Computed values

At the HSE06 level, an Ir$_\text{Si}$ center in non-crystalline Si$_{33.33}$O$_{66.67}$ (remark: this method missed its lab check; a learned potential made the glass; HSE06 spreads holes too much in silica) shows a standard deviation of the site distribution of vertical levels for the +1 to 0 transition, referenced to the valence band top of 0.58 eV, a standard deviation of the site distribution of vertical levels for the 0 to +1 transition, referenced to the valence band top of 0.42 eV, a standard deviation of the site distribution of vertical levels for the 0 to -1 transition, referenced to the valence band top of 0.11 eV, a standard deviation of the site distribution of vertical levels for the -1 to 0 transition, referenced to the valence band top of 0.12 eV and a standard deviation of the site distribution of vertical levels for the -2 to -1 transition, referenced to the valence band top of 0.83 eV.

At the HSE06 level, an Yb$_\text{Si}$ center in non-crystalline Si$_{42.86}$N$_{57.14}$ (remark: this method missed its lab check in oxides; a learned potential made the glass; only 2 of 6 sites gave a value) shows a standard deviation of the site distribution of vertical levels for the -1 to 0 transition, referenced to the valence band top of 0.15 eV.

According to HSE06, Ge on Si's site in amorphous Hf2Si2O5N2 (remark: this method missed its lab check in oxides; a learned potential made the glass; only 3 of 6 sites gave a value) has a standard deviation of the site distribution of vertical levels for the +1 to 0 transition, referenced to the valence band top of 0.40 eV.

According to HSE06, C on O's site in amorphous Si2N2O (remark: this method missed its lab check in oxides; a learned potential made the glass; often inside a band) has a standard deviation of the site distribution of vertical levels for the +1 to +2 transition, referenced to the valence band top of 0.55 eV.

At the HSE06 level, a S$_\text{O}$ center in non-crystalline Zr$_{18.18}$Al$_{18.18}$O$_{63.64}$ (remark: this method missed its lab check; a learned potential made the glass) shows a standard deviation of the site distribution of vertical levels for the +1 to +2 transition, referenced to the valence band top of 0.28 eV, a standard deviation of the site distribution of vertical levels for the +1 to 0 transition, referenced to the valence band top of 0.38 eV and a standard deviation of the site distribution of vertical levels for the 0 to +1 transition, referenced to the valence band top of 0.09 eV.

According to HSE06, Eu on Al's site in amorphous Al2O3 (remark: this method missed its lab check; a learned potential made the glass; only 2 of 6 sites gave a value) has a standard deviation of the site distribution of vertical levels for the +1 to 0 transition, referenced to the valence band top of 0.36 eV.

According to HSE06, an O vacancy in amorphous O-In-Ga-Zn (14.3 at.% In, 14.3 at.% Ga and 14.3 at.% Zn, balance O) (remark: this method missed its lab check; a learned potential made the glass; only 2 of 12 sites gave a value) has a standard deviation of the site distribution of vertical levels for the +1 to 0 transition, referenced to the valence band top of 0.07 eV and a standard deviation of the site distribution of vertical levels for the -2 to -1 transition, referenced to the valence band top of 0.48 eV.

According to HSE06, a Ru$_\text{Ti}$ center in non-crystalline Ti$_{33.33}$O$_{66.67}$ (remark: this method missed its lab check; a learned potential made the glass) has a standard deviation of the site distribution of vertical levels for the -1 to -2 transition, referenced to the valence band top of 0.14 eV and a standard deviation of the site distribution of vertical levels for the -2 to -1 transition, referenced to the valence band top of 0.29 eV.

According to HSE06, a C$_\text{i}$ center in non-crystalline Ta$_{28.57}$O$_{71.43}$ (remark: this method missed its lab check; a learned potential made the glass; often inside a band) has a standard deviation of the site distribution of vertical levels for the +2 to +3 transition, referenced to the valence band top of 0.24 eV.

At the HSE06 level, a N$_\text{O}$ center in non-crystalline La$_{18.18}$Si$_{18.18}$O$_{63.64}$ (remark: this method missed its lab check; a learned potential made the glass) shows a standard deviation of the site distribution of vertical levels for the 0 to +1 transition, referenced to the valence band top of 0.17 eV, a standard deviation of the site distribution of vertical levels for the 0 to -1 transition, referenced to the valence band top of 0.22 eV and a standard deviation of the site distribution of vertical levels for the -1 to 0 transition, referenced to the valence band top of 0.41 eV.

At the HSE06 level, interstitial N in amorphous Si4O5N2 (remark: this method missed its lab check in oxides; a learned potential made the glass; HSE06 spreads holes too much in silica) shows a standard deviation of the site distribution of vertical levels for the +1 to 0 transition, referenced to the valence band top of 0.39 eV, a standard deviation of the site distribution of vertical levels for the 0 to -1 transition, referenced to the valence band top of 0.64 eV and a standard deviation of the site distribution of vertical levels for the -1 to 0 transition, referenced to the valence band top of 0.58 eV.

According to HSE06, a Ga$_\text{Y}$ center in non-crystalline Y$_{40}$O$_{60}$ (remark: this method missed its lab check; a learned potential made the glass) has a standard deviation of the site distribution of vertical levels for the -1 to 0 transition, referenced to the valence band top of 0.48 eV, a standard deviation of the site distribution of vertical levels for the -1 to -2 transition, referenced to the valence band top of 0.38 eV and a standard deviation of the site distribution of vertical levels for the -2 to -1 transition, referenced to the valence band top of 0.22 eV.

According to HSE06, interstitial Cu in amorphous LaAlO3 (remark: this method missed its lab check; a learned potential made the glass) has a standard deviation of the site distribution of vertical levels for the +3 to +2 transition, referenced to the valence band top of 0.08 eV, a standard deviation of the site distribution of vertical levels for the +2 to +1 transition, referenced to the valence band top of 0.46 eV, a standard deviation of the site distribution of vertical levels for the +1 to +2 transition, referenced to the valence band top of 0.15 eV, a standard deviation of the site distribution of vertical levels for the 0 to +1 transition, referenced to the valence band top of 0.29 eV, a standard deviation of the site distribution of vertical levels for the 0 to -1 transition, referenced to the valence band top of 0.20 eV and a standard deviation of the site distribution of vertical levels for the -1 to 0 transition, referenced to the valence band top of 0.60 eV.